V5Te4 (I4/m), at 1.5 GPa | r²SCAN (remark: doubtful) | average DOS within approximately ±0.2 eV of the Fermi level: 0.266 states/eV per atom | spin polarisation near the Fermi level: 17.16 % | largest on-site spin moment: 2.381 μB